Calculated properties

Task: estimate the transition-state theory on r2SCAN+rVV10 result for the etch step (*Si)2(*SiH)Si(OH) + H2O(g) + H2O(g) → (*Si)(*SiH)Si(OH)2 + *SiH + H2O(g) (H2O breaking the Si-Si back bond, with a second H2O as the proton's relay) on Si(100)-(2×1) slab, one OH plus one H per dimer, every OH on the same row side (in-plane supercell area: 1.18 nm2) (remark: this method missed its lab check on barriers; a higher saddle may lie on the way).
Answer: log10 of the first-order rate constant in s⁻¹ for reaction of the adsorbed reactant at 25 °C -14.9, log10 of the first-order rate constant in s⁻¹ for reaction of the adsorbed reactant at 250 °C -3.5 and log10 of the first-order rate constant in s⁻¹ for reaction of the adsorbed reactant at 600 °C 2.6

Task: estimate the transition-state theory on HSE06-D3(BJ)//r2SCAN+rVV10 with a CCSD(T) cluster correction result for the etch step (*Si)2SiF2 + HF(g) + H2O(g) → (*Si)SiF3 + *SiH + H2O(g) (HF breaking the Si-Si back bond, with H2O as the proton's relay; once the site has reacted with 1 HF) on H-covered Si0.5Ge0.5(100) surface (2×1, 1 H on each dimer atom) (silicon atom with starting bonds of 1.60 and 1.61 Å to fluorine and 2.34 and 2.35 Å to silicon, losing the 2.35 Å bond, 1.22 nm² simulation cell) (remark: r2SCAN+rVV10 missed its lab check on barriers; one random arrangement of the alloy).
Answer: base-10 logarithm of the first-order rate constant in s⁻¹ for reaction of the adsorbed reactant at 25 °C -14.0, base-10 logarithm of the first-order rate constant in s⁻¹ for reaction of the adsorbed reactant at 250 °C -3.4 and base-10 logarithm of the first-order rate constant in s⁻¹ for reaction of the adsorbed reactant at 600 °C 2.3

Task: estimate the transition-state theory on RPBE//r2SCAN+rVV10 result for the etch step (*O)2Si(CH3)2 + HF(g) + H2O(g) → (*O)2SiF(CH3) + CH4(g) + H2O(g) (HF replacing CH3, with H2O as the proton's relay) on amorphous SiO2 with 4.1 Si-CH3 per nm² (at the Si that starts bonded to O at 1.64, O at 1.65, C at 1.84 and C at 1.85 Å, whose 1.85 Å bond breaks, 1.45 nm² cell) (remark: r2SCAN+rVV10 missed its lab check on barriers; may include the release of crowding strain; one patch of a glass that a learned potential made; one site of one small amorphous model).
Answer: base-10 logarithm of the first-order rate constant in s⁻¹ for reaction of the adsorbed reactant at 25 °C -29.5, base-10 logarithm of the first-order rate constant in s⁻¹ for reaction of the adsorbed reactant at 250 °C -12.4 and base-10 logarithm of the first-order rate constant in s⁻¹ for reaction of the adsorbed reactant at 600 °C -3.3